Calculated properties

La$_{2}$Pt$_{8}$P in Cm, neutral lanthanum-on-platinum antisite (site 2 of 5), 33 atoms per supercell, pure elements as reference | DFT-r2SCAN | defect formation enthalpy ΔH$_{f}$ 2.40 eV